CCHCHCC on the (100) surface of iridium by rev-vdW-DF2 -> sum of net atomic Bader charges over the adsorbate -0.75 e, change in work function due to adsorption of one adsorbate per 1.19 nm² -0.60 eV, top harmonic vibrational frequency of the adsorbed species 3060 cm^-1